DFT results

SiC: 4H-SiC with 4 C and 1 H added, structure 5d3fd5; PBEsol; energy from the start -0.33 eV
K7GdO5 (P1); r2SCAN meta-GGA; density 3.03 g/cm³; energy above competing phases 32 meV/atom; cohesive energy 3.53 eV/atom
NdNi2Sb2 (P4/nmm); r2SCAN meta-GGA (remark: 4f moments left out); magnetic moment 0.00 μB/atom
PbSnTe2 (R-3m); r2SCAN+rVV10; magnetic moment 0.00 μB/atom
KBaAs (F-43m); r2SCAN meta-GGA; volume 39.6 Å³/atom
(100)-oriented Cs2Li5Pt10 surface (Amm2); DFT (PBE); surface energy 0.23 J/m2
Li2Ce4N4S3 (R3m); r2SCAN+rVV10; magnetic moment 0.00 μB/atom
(100)-oriented D8m pentatungsten trisilicide surface; r2SCAN meta-GGA; work function 4.30 eV
In4SnGe3O14 (R-3m); r2SCAN meta-GGA; magnetic moment 0.00 μB/atom
Be3Te2I2 (I-42d); HSE06 hybrid DFT; theoretical band gap 3.41 eV
(0001)-oriented TlSc2InS4 surface (P-6m2); r2SCAN+rVV10; surface energy 0.19 J/m2
Al/P/2-layer ZnS/Si(110) stack; r2SCAN; electron barrier 0.789 eV